## Ti$_{3}$ZrSb$_{2}$P$_{2}$ (P3m1)
DFT-r2SCAN results
superconducting temperature at other mu star (0.10): 0.00 K
superconducting temperature at other mu star (0.16): 0.00 K